PBEsol predicts that a free-standing 2D crystal of dibismuth tritelluride (uniaxial ε = +3% along the shortest lattice translation) (remark: doubtful) has a hole conductivity effective mass (directional harmonic mean) of 0.351 m₀.

r2SCAN+rVV10 predicts that ordered W0.75Mo0.25Te2 (P-6m2) (remark: doubtful) has a hole conductivity effective mass (directional harmonic mean) of 0.510 m₀.

PBEsol gives wurtzite aluminium antimonide (biaxially strained by -3% in the (0001) plane) a hole conductivity effective mass (directional harmonic mean) of 0.222 m₀, a strain-induced change in total energy of 20.71 meV atom⁻¹ and a ⟨σ_∥⟩ (tension positive) of -3.882 GPa. In experiments on unstrained AlSb (zincblende, F-43m), the hole mass is 0.4 m_e (300 K).

PBE gives SnZn4SiO8 (F-43m) (remark: doubtful) a hole conductivity effective mass (directional harmonic mean) of 2.295 m₀.

r2SCAN+rVV10 gives lead diselenite (P21/c) (-1.5% [010] uniaxial strain) a hole conductivity effective mass (directional harmonic mean) of 1.523 m₀.

LAK predicts that strontium zirconium trioxide (Pm-3m) (in the SrTiO3 lattice) (remark: doubtful) has a hole conductivity effective mass (directional harmonic mean) of 0.575 m₀.

rev-vdW-DF2 gives Ge2ZnO3 (P4mm) a hole conductivity effective mass (directional harmonic mean) of 0.965 m₀.

PBE+D3(BJ) gives ordered WSe1.75Te0.25 (P3m1) (biaxially strained by +3% in the (0001) plane) a hole conductivity effective mass (directional harmonic mean) of 0.875 m₀, a strain-induced change in total energy of 23.68 meV atom⁻¹ and a ⟨σ_∥⟩ (tension positive) of 5.982 GPa.